Within rev-vdW-DF2, the band of the rock of CH2 bonded to C and N (mixed with the rock of CH3 bonded to C; the 3rd highest in wavenumber of 3 such; 3 modes per cell) at the reacting site after the step O-H* + Hf(NEt2)4 → O-Hf(NEt2)3* + HNEt2 on SiO$_2$(101) (α-cristobalite, 4.9 single silanols/nm²) (A$_{cell}$ = 1.6 nm²) (remark: such values missed their lab check in r2SCAN+rVV10; the product may have lower forms) is found to have an intensity-weighted centroid of the harmonic frequencies of 761 cm⁻¹.